Relaxed structures from a DFT study of the In vacancy at the P core of the 30° Shockley partial in InP (F-43m)

They can include metastable forms and reference structures, such as a clean host or a free molecule. Learned potentials proposed many of the starting structures, and made any amorphous part.

The defect in the dipole's cell (In287P288, charge -3), relaxed in r2SCAN:
575
Lattice="22.3452 -20.4671 0.9988 21.172 20.4671 -0.9253 0 0 16.707" pbc="T T T"
P 13.012 9.767 -0.41
In 27.574 7.287 -0.254
In 15.437 10.618 -0.278
In 29.965 10.834 -0.337
P 17.882 6.35 -0.235
P 25.168 6.402 -0.195
In 20.299 7.212 -0.196
P 20.294 9.775 -0.208
P 27.576 9.849 -0.246
In 22.713 10.639 -0.201
P 15.472 13.184 -0.248
P 22.738 13.198 -0.163
In 17.898 14.038 -0.168
In 25.158 14.065 -0.199
P 25.264 16.618 -0.154
In 25.224 3.843 -0.139
P 17.97 16.597 -0.071
In 20.401 17.463 -0.047
In 27.995 -2.979 0.23
P 32.976 -3.746 0.367
In 32.951 -6.33 0.482
P 8.93 -7.087 0.665
In 6.541 -2.955 0.727
In 11.178 -5.51 0.823
In 35.416 -2.925 0.854
P 6.522 -0.419 0.918
In 4.16 0.43 0.963
P 42.937 -0.444 1.123
In 40.553 0.428 1.184
P 4.436 2.979 1.247
P 35.611 -0.39 1.289
In 6.926 3.707 1.33
P 6.946 6.303 1.43
In 35.919 3.917 1.528
P 35.959 6.468 1.568
In 9.371 7.16 1.606
P 9.815 -0.885 1.698
P 11.865 2.803 1.715
P 33.517 3.144 1.692
In 31.148 7.355 1.704
P 31.13 9.897 1.729
In 11.798 10.651 1.659
In 14.253 3.746 1.827
P 14.235 6.328 1.753
P 28.771 6.416 1.828
In 16.652 7.196 1.841
P 16.656 9.764 1.819
In 26.317 10.634 1.841
P 19.164 2.961 1.938
In 28.827 3.855 1.886
P 21.52 6.367 1.898
In 23.932 7.222 1.891
P 23.906 9.775 1.886
In 19.077 10.624 1.878
P 19.108 13.187 1.919
P 26.303 13.175 1.889
In 21.531 14.048 1.933
P 31.262 -0.45 1.975
P 26.431 2.98 1.952
In 21.576 3.809 1.957
P 21.618 16.606 2.018
In 24.059 17.465 1.968
P 16.863 -0.441 2.111
P 24.175 -0.442 2.098
In 12.019 0.209 2.064
In 19.267 0.404 2.091
In 26.572 0.424 2.064
P 19.524 -17.48 2.31
In 21.938 -16.622 2.264
P 22.006 -14.062 2.347
In 21.986 -6.393 2.336
P 14.6 -3.81 2.323
P 21.925 -3.837 2.251
In 16.99 -2.994 2.263
In 24.335 -2.996 2.261
In 33.501 0.677 2.334
In 17.195 -13.172 2.407
In 24.426 -13.216 2.352
P 24.448 -10.655 2.377
P 17.196 -10.623 2.433
In 19.602 -9.783 2.382
In 26.875 -9.827 2.42
P 26.863 -7.262 2.383
P 19.578 -7.231 2.353
P 29.234 -3.845 2.351
In 9.957 -3.368 2.401
In 31.652 -2.95 2.39
In 12.343 -9.651 2.537
In 29.282 -6.406 2.457
In 14.725 -6.342 2.481
P 31.734 -10.717 2.557
P 34.167 -7.233 2.597
P 12.306 -7.103 2.589
In 7.533 -6.424 2.698
In 36.601 -6.406 2.827
P 7.485 -3.905 2.856
P 36.659 -3.843 2.922
In 39.109 -3.01 3.023
In 7.982 0.24 2.999
P 3.012 -0.438 3.078
In 0.62 0.423 3.156
P 39.354 -0.458 3.251
In 36.968 0.387 3.361
P 8.147 2.831 3.436
P 37.089 2.974 3.579
In 10.584 3.668 3.73
P 10.59 6.271 3.72
In 34.759 7.339 3.661
In 32.376 4.017 3.805
P 32.338 6.545 3.795
In 13 7.182 3.819
P 13.011 9.766 3.766
In 29.931 10.7 3.841
P 17.884 6.36 3.944
In 27.557 7.252 3.92
P 27.53 9.802 3.925
In 15.434 10.624 3.896
P 15.464 13.193 3.926
P 15.514 2.946 3.955
P 30.035 2.981 3.961
In 17.931 3.797 4.014
In 25.21 3.824 4.032
P 25.152 6.38 3.977
In 20.301 7.212 3.982
P 20.287 9.772 3.97
In 22.703 10.63 3.977
P 22.715 13.187 4.022
In 17.892 14.04 4.008
In 25.131 14.049 3.989
In 30.12 0.399 4.101
P 22.808 2.965 4.052
P 17.961 16.6 4.111
P 25.152 16.604 4.091
In 20.395 17.462 4.115
P 27.734 -0.451 4.188
P 20.55 -0.442 4.164
In 15.608 0.387 4.192
In 22.946 0.41 4.166
P 23.143 -17.482 4.342
In 25.575 -16.632 4.338
P 18.287 -3.838 4.338
In 20.685 -2.995 4.324
P 13.194 -0.463 4.303
In 18.313 -16.621 4.406
P 25.639 -14.069 4.437
In 20.795 -13.207 4.438
P 23.21 -7.246 4.431
In 18.368 -6.386 4.448
P 25.565 -3.854 4.369
In 13.43 -3.017 4.449
In 27.982 -2.996 4.412
P 18.384 -14.059 4.481
In 28.078 -13.253 4.496
P 28.102 -10.679 4.516
P 20.812 -10.648 4.466
In 15.985 -9.778 4.531
In 23.228 -9.804 4.461
P 15.975 -7.236 4.526
In 25.63 -6.412 4.459
P 32.991 -3.734 4.54
P 13.566 -10.582 4.598
In 30.527 -9.819 4.623
P 30.538 -7.238 4.564
In 11.146 -6.331 4.736
In 32.956 -6.322 4.656
P 8.74 -7.232 4.804
P 11.022 -3.777 4.751
In 6.395 -3.007 4.957
In 35.457 -2.967 5.023
P 6.666 -0.454 5.106
In 33.584 0.672 5.132
In 4.265 0.424 5.16
P 42.895 -0.442 5.29
In 40.504 0.427 5.374
P 4.443 2.981 5.428
P 35.824 -0.465 5.49
In 6.904 3.779 5.481
P 6.939 6.353 5.597
In 35.942 3.927 5.68
P 35.96 6.477 5.739
In 9.374 7.175 5.776
In 11.8 10.659 5.833
P 11.835 2.867 5.919
P 33.557 3.123 5.864
P 14.229 6.343 5.937
In 31.138 7.319 5.908
P 31.126 9.854 5.923
In 14.262 3.769 6.017
In 28.812 3.84 6.03
P 28.756 6.397 6.004
In 16.653 7.202 6.019
P 16.65 9.768 5.995
In 26.317 10.63 6.021
P 19.187 2.967 6.112
P 26.416 2.97 6.125
In 21.596 3.814 6.135
P 21.528 6.371 6.075
In 23.939 7.222 6.066
P 23.906 9.776 6.064
In 19.072 10.62 6.056
P 19.095 13.18 6.096
P 26.305 13.179 6.073
In 21.513 14.04 6.115
P 16.961 -0.45 6.235
P 31.464 -0.378 6.179
In 19.346 0.411 6.24
P 21.553 16.598 6.209
In 23.962 17.477 6.179
P 24.144 -0.451 6.276
In 26.532 0.415 6.259
In 21.931 -16.622 6.434
P 21.916 -3.842 6.427
In 17.082 -3.004 6.429
In 24.328 -3.003 6.439
P 19.513 -17.48 6.482
P 22.003 -14.062 6.519
In 24.425 -13.213 6.523
P 24.451 -10.651 6.55
P 19.584 -7.237 6.539
In 21.992 -6.396 6.516
P 14.697 -3.866 6.517
P 29.263 -3.822 6.522
In 12.088 0.357 6.494
In 17.2 -13.178 6.582
P 17.196 -10.629 6.614
In 19.605 -9.79 6.558
In 26.879 -9.82 6.596
P 26.873 -7.253 6.558
In 14.755 -6.412 6.617
In 29.295 -6.389 6.631
In 31.682 -2.905 6.564
P 31.735 -10.706 6.732
In 12.378 -9.807 6.727
P 12.361 -7.274 6.771
P 34.167 -7.227 6.773
In 7.542 -6.443 6.911
In 36.601 -6.406 7.015
P 7.527 -3.904 7.03
In 9.942 -3.109 6.962
P 36.652 -3.845 7.127
In 39.095 -2.991 7.206
P 2.986 -0.428 7.219
In 0.601 0.433 7.298
In 7.662 0.419 7.306
P 39.296 -0.435 7.458
In 36.907 0.471 7.606
P 8.089 2.948 7.615
P 9.93 -0.63 7.761
P 37.085 3.03 7.768
In 10.566 3.713 7.944
P 10.578 6.304 7.904
In 34.76 7.299 7.86
P 13.009 9.779 7.945
In 32.359 3.92 7.959
P 32.349 6.47 7.97
In 12.997 7.199 8.004
In 29.919 10.66 8.028
P 15.557 2.963 8.127
P 29.995 3.006 8.131
P 17.897 6.38 8.12
In 27.553 7.231 8.103
P 20.289 9.781 8.148
P 27.52 9.783 8.105
In 15.437 10.623 8.077
P 15.469 13.188 8.107
In 30.172 0.458 8.209
P 22.816 2.965 8.235
In 17.965 3.823 8.186
In 25.219 3.822 8.214
P 25.147 6.377 8.158
In 20.315 7.223 8.159
In 22.705 10.631 8.156
P 22.707 13.187 8.201
In 17.895 14.039 8.189
In 25.118 14.044 8.17
P 27.779 -0.436 8.336
In 15.849 0.419 8.342
P 17.956 16.598 8.287
P 25.122 16.596 8.256
In 20.381 17.467 8.317
P 13.515 -0.498 8.43
P 20.553 -0.44 8.356
In 22.948 0.409 8.357
P 23.133 -17.475 8.516
In 25.565 -16.624 8.514
P 18.29 -3.841 8.539
P 25.582 -3.848 8.538
In 20.693 -2.994 8.508
In 18.325 -16.613 8.588
P 25.634 -14.063 8.611
In 20.799 -13.206 8.615
P 20.818 -10.648 8.642
In 23.233 -9.803 8.637
P 23.219 -7.245 8.609
In 18.365 -6.395 8.628
In 25.639 -6.408 8.636
In 13.538 -3.053 8.63
In 27.997 -2.983 8.579
P 18.387 -14.055 8.661
In 28.073 -13.247 8.682
P 28.099 -10.674 8.697
In 15.985 -9.792 8.716
P 15.963 -7.243 8.71
P 30.534 -7.239 8.742
P 32.978 -3.742 8.719
P 13.573 -10.619 8.829
In 30.525 -9.819 8.802
In 32.954 -6.326 8.834
In 11.181 -6.544 8.904
P 11.212 -4.034 8.932
P 8.74 -7.272 8.994
In 6.346 -3 9.106
In 35.42 -2.922 9.204
P 6.406 -0.446 9.324
In 4.071 0.453 9.377
P 42.923 -0.44 9.458
In 40.541 0.43 9.526
P 35.613 -0.387 9.638
P 4.406 2.997 9.618
In 6.872 3.796 9.702
P 6.927 6.364 9.794
In 35.918 3.914 9.889
P 35.956 6.466 9.945
P 9.972 -0.606 10.011
In 9.367 7.181 9.972
In 11.798 10.66 10.016
P 11.901 2.912 10.069
P 33.515 3.143 10.051
P 14.251 6.374 10.11
In 31.149 7.31 10.069
P 31.137 9.849 10.102
In 14.308 3.809 10.188
In 28.826 3.84 10.245
P 28.765 6.399 10.189
In 16.672 7.222 10.199
In 23.944 7.232 10.248
P 16.661 9.784 10.176
P 23.916 9.788 10.241
In 19.083 10.633 10.238
In 26.327 10.645 10.201
P 26.325 13.196 10.242
P 31.261 -0.449 10.332
P 19.193 2.972 10.294
P 26.428 2.974 10.31
In 21.6 3.823 10.314
P 21.533 6.38 10.254
P 19.103 13.192 10.28
In 21.524 14.047 10.304
In 12.271 0.389 10.449
In 26.572 0.419 10.42
P 21.573 16.604 10.398
In 23.993 17.473 10.382
P 16.997 -0.445 10.466
P 24.175 -0.443 10.455
In 19.376 0.418 10.451
In 21.931 -16.617 10.616
P 21.942 -3.841 10.595
In 17.088 -3 10.638
In 24.349 -2.997 10.61
P 19.518 -17.478 10.662
P 22.004 -14.058 10.698
In 24.425 -13.213 10.704
P 24.447 -10.652 10.73
In 19.608 -9.794 10.735
P 26.863 -7.262 10.74
P 19.586 -7.241 10.715
In 21.995 -6.397 10.691
P 14.692 -3.864 10.748
P 29.234 -3.843 10.705
In 31.652 -2.949 10.744
In 33.502 0.676 10.691
In 17.196 -13.186 10.764
P 17.2 -10.638 10.795
In 26.876 -9.827 10.781
In 14.762 -6.414 10.817
In 29.283 -6.405 10.812
P 31.731 -10.701 10.915
In 9.949 -3.035 10.899
In 12.385 -9.79 10.959
P 12.36 -7.245 11.031
P 34.165 -7.226 10.953
In 7.56 -6.409 11.096
P 7.553 -3.864 11.145
In 36.599 -6.402 11.183
P 36.654 -3.84 11.278
In 7.834 0.356 11.33
In 39.101 -3.006 11.382
P 2.913 -0.434 11.453
In 0.544 0.438 11.515
P 39.354 -0.455 11.602
In 36.967 0.386 11.714
P 8.146 2.896 11.767
P 37.088 2.972 11.938
In 10.605 3.684 12.12
P 10.59 6.283 12.078
In 34.76 7.338 12.055
P 13.01 9.773 12.123
In 32.378 4.014 12.169
P 32.341 6.542 12.168
In 13.001 7.191 12.185
In 29.939 10.685 12.207
P 15.546 2.962 12.306
P 30.036 2.982 12.322
P 17.9 6.378 12.299
P 25.159 6.391 12.336
In 20.318 7.228 12.339
In 27.562 7.261 12.281
P 20.305 9.787 12.327
P 27.535 9.814 12.283
In 15.434 10.628 12.256
In 22.723 10.646 12.338
P 15.46 13.195 12.284
P 22.817 2.975 12.414
In 17.958 3.818 12.368
In 25.217 3.834 12.391
P 22.747 13.204 12.38
In 17.887 14.041 12.37
In 25.168 14.068 12.355
P 25.229 16.622 12.435
P 27.732 -0.449 12.547
In 15.756 0.409 12.522
In 22.968 0.42 12.536
In 30.12 0.4 12.46
P 17.946 16.6 12.475
In 20.373 17.466 12.495
P 13.375 -0.453 12.582
P 20.577 -0.434 12.554
P 23.122 -17.472 12.702
In 25.553 -16.615 12.712
P 25.566 -3.851 12.726
P 18.346 -3.846 12.7
In 20.732 -2.989 12.676
In 18.311 -16.62 12.763
P 18.385 -14.058 12.842
P 25.63 -14.056 12.797
In 20.795 -13.206 12.795
P 20.813 -10.647 12.825
In 23.228 -9.803 12.817
P 23.211 -7.244 12.791
In 18.367 -6.396 12.808
In 25.631 -6.41 12.817
In 13.481 -2.995 12.842
In 27.983 -2.995 12.768
In 28.072 -13.252 12.888
P 28.1 -10.678 12.883
In 15.991 -9.787 12.894
P 15.972 -7.249 12.896
P 30.536 -7.236 12.921
P 32.988 -3.733 12.896
In 30.524 -9.816 12.986
In 32.954 -6.321 13.013
P 13.575 -10.585 13.052
P 10.987 -3.79 13.115
P 8.763 -7.241 13.161
In 11.172 -6.393 13.167
In 6.464 -2.92 13.264
In 35.454 -2.967 13.38
P 6.569 -0.384 13.451
In 4.189 0.435 13.508
In 33.587 0.669 13.49
P 42.866 -0.44 13.663
In 40.481 0.43 13.738
P 35.828 -0.466 13.846
P 4.431 2.987 13.785
In 6.918 3.712 13.881
In 35.944 3.924 14.043
P 6.945 6.306 13.969
P 9.784 -0.882 14.139
P 35.969 6.472 14.115
In 9.37 7.163 14.143
P 33.56 3.12 14.225
In 11.796 10.654 14.192
P 11.843 2.798 14.257
P 14.229 6.32 14.287
In 31.149 7.362 14.274
P 16.653 9.762 14.349
P 31.144 9.899 14.294
In 14.249 3.735 14.372
In 28.818 3.86 14.388
P 21.545 6.391 14.432
P 28.77 6.421 14.362
In 16.648 7.193 14.374
In 23.958 7.256 14.426
P 23.95 9.817 14.42
In 19.075 10.62 14.411
In 26.367 10.701 14.388
P 19.105 13.181 14.449
P 26.418 13.268 14.422
P 31.466 -0.378 14.535
P 19.192 2.979 14.474
P 26.424 2.982 14.483
In 21.6 3.831 14.495
In 21.525 14.044 14.468
In 24.011 17.474 14.525
P 16.958 -0.438 14.627
P 24.15 -0.443 14.648
In 19.341 0.424 14.622
In 26.537 0.425 14.621
P 21.589 16.601 14.557
In 12.045 0.216 14.673
P 19.506 -17.478 14.841
In 21.92 -16.616 14.798
P 21.923 -3.835 14.795
In 17.11 -2.991 14.765
In 24.333 -2.996 14.8
P 22 -14.057 14.878
In 17.203 -13.168 14.944
In 24.42 -13.208 14.887
P 24.449 -10.647 14.909
In 19.604 -9.784 14.918
P 26.872 -7.252 14.917
P 19.58 -7.231 14.903
In 21.988 -6.391 14.874
P 14.753 -3.847 14.851
P 29.26 -3.821 14.88
In 31.679 -2.905 14.922
P 17.197 -10.62 14.984
In 26.878 -9.819 14.961
In 14.689 -6.386 14.955
In 29.293 -6.388 14.989
P 10.041 -2.91 14.982
P 31.732 -10.715 15.089
In 12.352 -9.613 15.13
P 34.163 -7.231 15.129
P 7.871 -3.736 15.235
P 12.268 -7.067 15.334
In 7.695 -6.343 15.308
In 36.597 -6.408 15.373
P 36.645 -3.847 15.486
In 39.087 -2.993 15.57
P 2.959 -0.432 15.575
In 8.012 0.222 15.651
In 0.587 0.436 15.663
P 39.296 -0.438 15.828
In 36.908 0.465 15.968
P 8.172 2.823 15.964
P 37.09 3.022 16.125
In 34.752 7.347 16.209
In 10.601 3.676 16.296
In 32.362 3.938 16.313
P 10.592 6.275 16.251
P 32.353 6.489 16.327
In 13.001 7.184 16.354
P 15.505 2.89 16.478
P 30 3.016 16.484
In 17.911 3.78 16.539
In 30.175 0.466 16.563
P 22.819 2.976 16.592
P 13.281 -0.69 16.726
P 20.533 -0.432 16.735
P 27.785 -0.431 16.692
In 15.616 0.302 16.678
In 22.932 0.418 16.722
In 13.13 -3.369 16.828
P 23.135 -17.473 16.87
In 18.325 -16.61 16.947
In 25.57 -16.623 16.874
P 18.275 -3.823 16.901
P 25.579 -3.843 16.9
In 20.677 -2.989 16.869
P 18.39 -14.052 17.019
P 25.636 -14.062 16.969
In 28.083 -13.27 17.046
In 20.799 -13.201 16.975
P 20.818 -10.644 17.001
In 23.231 -9.799 16.995
P 23.217 -7.241 16.965
In 18.332 -6.377 16.98
In 25.636 -6.403 16.99
P 28.101 -10.691 17.054
In 15.972 -9.742 17.073
P 15.929 -7.198 17.064
P 30.533 -7.244 17.097
P 13.562 -10.57 17.171
In 30.524 -9.825 17.158
